Calculated properties

* BH3 adsorbed on Ir(211) already carrying 3.7 B adatoms per square nanometre, 1.09 nm² cell: rev-vdW-DF2 (remark: this method missed its lab check on clean surfaces; a bond is so stretched that an adsorbate may be little more than its pieces; an adsorbed state may be short-lived) E_ads (negative if bound) -3.03 eV
* InMe3 adsorbed on Ge(111), with one H on each top Ge atom, coverage 0.80 per nm², intact: ωB97M-V//r²SCAN+rVV10 (remark: not checked against measurements; at best metastable, as a reacted form is lower in r2SCAN+rVV10) adsorption energy E_ads (negative = exothermic) -0.44 eV
* ZnEt2 adsorbed on GaAs(110), with one OH on each top Ga and one H on each top As, coverage 0.74 per nm², intact: rev-vdW-DF2//r²SCAN+rVV10 (remark: not checked against measurements; the surface is metastable, as it has a lower form) adsorption energy E_ads (negative = exothermic) -0.65 eV
* Ru(CO)5 adsorbed on Ru(0001) already carrying 7.5 H adatoms per square nanometre, 1.59 nm² cell: rev-vdW-DF2 (remark: this method missed its lab check on clean surfaces; a ligand is bound by another atom than usual; it may split as it lands) E_ads (negative if bound) -4.34 eV
* B2H6 adsorbed on GaN(0001), with NH2 on three in four of the top Ga atoms and NH3 on the rest, coverage 0.95 per nm², intact: r²SCAN+rVV10 (remark: not checked against measurements; the slab has an unscreened polarization field) adsorption energy E_ads (negative = exothermic) -0.27 eV
* SiH3CH2CHCH2 on the mixed cobalt/silicon-terminated CoSi2 (110) surface: RPBE//rev-vdW-DF2 (remark: the same calculation in rev-vdW-DF2 missed its lab check) E_ads (negative if bound) -0.53 eV, formation energy referenced to gas-phase CH4, SiH4 and H2 2.84 eV
* H2 adsorbed on the mixed aluminum/iridium-terminated (110) face of IrAl already covered with 8.8 CH3 species per square nanometer, 1.02 nm² cell: optB88-vdW//rev-vdW-DF2 (remark: the same calculation in rev-vdW-DF2 missed its lab check on clean surfaces) E_ads (negative if bound) -0.08 eV
* (CH3)3CNH2/Mo(110) with 1.7 preadsorbed C6H5C2H5 per nm², 1.75 nm² cell, PhEt: ethylbenzene: RPBE//rev-vdW-DF2 (remark: the same calculation in rev-vdW-DF2 missed its lab check on clean surfaces; the search may have missed a lower arrangement of the layer) E_ads (negative if bound) 0.07 eV